Computed values

crystal	symmetry	theory	ΔH_f [eV atom⁻¹]
HgGa₄As₄S	R3m	HSE06+D3	-0.40
ScSbS3	C2/m	optB86b-vdW	-1.14
CaGa₂I₆	P4₂/m	r2SCAN+rVV10	-0.95
Ni₁₅PdAl₄	P4/mmm	DFT-r2SCAN	-0.32
Sn₃SbTe₂	Pnma	r2SCAN+rVV10	-0.17
CuGePS	Pca2₁	DFT-r2SCAN	-0.29
Ti₄CuN₂	Cmcm	r2SCAN+rVV10	-1.30
BaCrTeO₆	C2	DFT-HSE06	-1.89
Sc₂In₃	P4/m	DFT-r2SCAN	-0.48
La3NiPt	P21/m	DFT-r2SCAN	-0.62
CuVO₃	C2/c	DFT-r2SCAN	-1.91
AsTe2	C2/m	r2SCAN+D4	0.06